Computed values

Compound; Case; Functional; Remark; Result
aqueous cleavage of the Si-H bond of Si(OSiH3)3-H (a cluster model of silicon's native oxide) by HO2⁻ (keeping its O-O bond); 3 further explicit waters, etchant at 1 mol/L, associative path; ωB97M-V/SMD//B3LYP-D4; this method missed its lab check; "electronic energy of the pre-reaction complex with respect to the separated reactants -33.0 kJ/mol; electronic energy change from the separated reactants to the first transition state (forming the Si-O bond) -27.0 kJ/mol; E_elec rel. to isolated reactants (INT, adduct) -75.7 kJ/mol; TS2 electronic energy referenced to the free reactants (Si-H bond-breaking and H-transfer step) -11.8 kJ/mol; electronic energy change from the isolated reactants to the product complex -110.0 kJ/mol"
the aqueous cleavage of the Si-N bond of Si(OSiH3)2(NH2)-NHSiH3 (a cluster model of silicon oxynitride) by OH⁻; 3 further explicit waters, etchant at 1 mol/L, associative path; ωB97M-V/SMD//B3LYP-D4; this method missed its lab check; "electronic energy of the pre-reaction complex with respect to the separated reactants -36.1 kJ/mol; electronic energy change from the separated reactants to the first transition state (forming the Si-O bond) -26.4 kJ/mol; electronic energy ΔE of the first intermediate (an adduct) with the separated reactants as zero -84.1 kJ/mol; second-step (H transfer) transition-state electronic energy relative to the reactants at infinite separation -35.1 kJ/mol; electronic energy ΔE of intermediate 2 (adduct) referenced to the free reactants -48.9 kJ/mol; relative electronic energy of TS3 (Si-N scission, separated reactants set to zero) -43.6 kJ/mol"